First-principles data

| Crystal | Space group | Case | Method | Remark | Result |
|---|---|---|---|---|---|
| the reaction Ti(NH2)Br3* → Ti(HBr)(NH)Br2* on N/Ti-terminated TiN(100) | - | - | RPBE//rev-vdW-DF2 | this method puts whole depositions too far uphill | reaction energy with each species adsorbed separately 2.30 eV |
| neutral Al atom interacting with a neutral Sc atom in vacuum | - | lowest state found, referenced to the free atoms | scalar-relativistic ωB97M-V | not checked against measurements | interaction energy at a separation of 1 Å 75.52 eV; interaction energy at a separation of 1.1 Å 49.59 eV; interaction energy at a separation of 1.2 Å 32.13 eV; interaction energy at a separation of 1.3 Å 21.09 eV; interaction energy at a separation of 1.4 Å 14.10 eV; interaction energy at a separation of 1.5 Å 9.623 eV |
| rutile germanium(IV) oxide | - | Si on the Ge site (SiGe), direction-averaged value for charge-neutral defects | PBEsol (partly with r2SCAN force constants) + T-matrix and Boltzmann transport | the same calculation in r2SCAN missed its lab check | 300 K lattice thermal conductivity at a defect density of 1E17 cm-3 44.9 W/mK; lattice thermal conductivity at 300 K for a defect concentration of 1 × 10¹⁸ cm⁻³ 44.9 W/mK; lattice thermal conductivity κl (300 K, 1e19 defects/cm³) 44.5 W/mK; 300 K lattice thermal conductivity at a defect density of 1E20 cm-3 41.5 W/mK; phonon thermal conductivity at 300 K and a defect density of 1 × 10²¹ cm⁻³ 29.2 W/mK |
| gas-phase dissociative ionization e⁻ + SnH3(OMe) → SnH2(OMe) + H⁺ + 2 e⁻ | - | - | PBE0-D3(BJ)//ωB97X-D3(BJ) | not checked against measurements | thermodynamic threshold energy at 0 K 16.64 eV |
| InGaZnO4 (amorphous, low density, 5.53 g/cm³) | - | Ga atom (bonded to 4 O; 2.96 Å from the defect) at an O vacancy (charge +2; the missing O was bonded to 2 In, 1 Ga and 1 Zn; nearest metals Zn at 2.2 Å, In at 2.5 Å, In at 2.6 Å, Ga at 3.0 Å and Ga at 3.3 Å) | LAK on r2SCAN geometries | such values missed their lab check; a learned potential made the glass; includes a lasting rearrangement of the glass; the sign means little, as η is near 1 | C_Q(⁷¹Ga) 12.7 MHz |
| amorphous SiO2 with 4.1 OH/nm² | - | reaction Mo(CO)6 → Mo(CO)5* + CO at a full inhibitor layer of 1,3-dimethylimidazol-2-ylidene (bound by IMe + H* → C5H9N2*; 0.7 per nm²), lateral cell area 1.45 nm², under 10 Pa of gas | transition-state theory on HSE06-D3(BJ)//r2SCAN+rVV10 | not checked against measurements; one patch of a glass that a learned potential made; the slab has a lower form; with estimated vibrations | kB T² d ln k_des/dT for the gaseous product at 250 °C 0.14 eV; log10[k_des(product) (s⁻¹)] at 250 °C 12.1 |
| migration of the O atom from a deeper site toward the Si-terminated (110) surface of Mo3Si | - | O coverage 4.4 atoms/nm² (3 per cell), most weakly bound atom moving from its most stable subsurface site (depth ≤ 2.15 Å) to its most stable surface site, the rest staying adsorbed | BEEF-vdW on rescaled rev-vdW-DF2 geometries | not checked against measurements; a host atom moved far off its site; the saddle leads to a state with a displaced host atom | overall ΔE‡ (no ZPE correction) 0.04 eV |
| the gas-phase dissociative electron attachment e⁻ + VO(NH2)3 → VO(NH2)2⁻ + NH2 | - | - | r2SCAN-D4//ωB97X-D3(BJ) | not checked against measurements | thermodynamic threshold energy at 0 K 2.63 eV |
| Co substituting for Cu at the (211) twin boundary in θ-CuAl2 | - | boundary loaded with 2.71 solute atoms per nm² | r2SCAN + Landauer transport | this method missed its lab check on pure metals' clean boundaries; may include another fault beside the boundary; may not be converged | increase in resistance-area product over the clean boundary 0.113 fΩ m²; Sharvin-corrected specific resistance 1.03 fΩ m²; mean electron reflection probability 49.4 %; areal Landauer conductance 0.4813 ×10¹⁵ S/m² |
| hydrogen-terminated silicon (111) surface (one H per topmost atom) after replacing 2.6 hydrogen atoms per square nanometer with bromine | - | recoil ejection of Br from the surface, outward normal impulse on an outermost bromine atom bound to 1 surface silicon atom, 1.15 nm² simulation cell at 0 K | r2SCAN molecular dynamics | this method missed its lab check on differences between elements' cohesive energies | threshold energy for recoil ejection 4.68 eV; threshold recoil energy / frozen-atom removal energy 1.27 |
| pyridine adsorbed on fluorinated monoclinic HfO2(001), with 7.6 bridging F per nm² | - | 0.95 intact molecules per nm² | rev-vdW-DF2//r2SCAN+rVV10 | not checked against measurements; one of several forms of this termination; the surface is metastable, as it has a lower form | E_ads (negative for stable adsorption) -1.41 eV |
| CH2CHI/Pt(111) adsorption system | - | - | detailed balance with unit sticking on rev-vdW-DF2 | this method missed its lab check on binding energies | log10 k_des (s⁻¹) at 200 °C -5.0; log10 k_des (s⁻¹) at 300 °C -1.1; log10 k_des (s⁻¹) at 400 °C 1.7 |
| YAG (yttrium aluminium garnet) | Ia-3d | Mo in an interstitial position (Mo_i) | DD-RSH-CAM | a lower state may be missing; less sure for a partly filled d or f shell; the host's gap may be too wide; this method missed its lab check | transition level ε(5+/4+) measured from the VBM 2.30 eV; transition level ε(5+/4+) measured down from the CBM 5.79 eV; transition level ε(4+/3+) measured from the VBM 3.58 eV; transition level ε(4+/3+) measured down from the CBM 4.51 eV; transition level ε(3+/2+) measured from the VBM 5.27 eV; transition level ε(3+/2+) measured down from the CBM 2.82 eV |
| H-terminated Ge(110) (apart from the reaction site) | - | band of the antisymmetric Si-Cl stretch of Cl bonded to Si (one mode per cell) at the reacting site after the step SiH2Cl2(g) → SiHCl2* + H* (at two bonded surface atoms (bare Ge and bare Ge)), in-plane cell area of 1.4 nm² | r2SCAN+rVV10 | the product may have lower forms | vibrational frequency in the harmonic approximation 557 1/cm; harmonic wavenumber ν̃ of the deuterated analogue (D instead of H) 540 1/cm |
| TaN(100) (cubic, clean, distorted) | - | surface Ta atom (bonded to 5 N, and to S of the adsorbate; 0.6 Å below the adsorbate-free surface's top heavy atom) beside reacted SF6 (split into F2S (on Ta) and 4 × F (on Ta)), surface coverage 0.65 nm⁻² | PBEsol ΔSCF on r2SCAN+rVV10 geometries | its lab check passed, but had no case like this; the thin slab distorts; the surface is metastable, as it has a lower form; the slab is probably too thin, so it may be 0.4 eV off; its calibration, in a metal, may not carry over; other products may be lower | binding energy of the Ta 4f7/2 photoemission line (zero at the Fermi level, calibrated using one measured line) 23.52 eV |
| an isolated pair of neutral C and La atoms | - | lowest electronic state found, head-on collision, by centre-of-mass energy | scalar-relativistic LDA | not checked against measurements | internuclear separation at closest approach for E = 1000 eV 0.4374 Å; internuclear separation at closest approach for E = 3000 eV 0.2795 Å |